DFT results

cubic TiN (Fm-3m), diffusion of interstitial H by RPBE on rescaled r2SCAN geometries (remark: not checked against measurements) => migration barrier for diffusion in three dimensions (without zero-point energy) 0.36 eV, migration barrier for diffusion in three dimensions (with zero-point energy from r2SCAN) 0.29 eV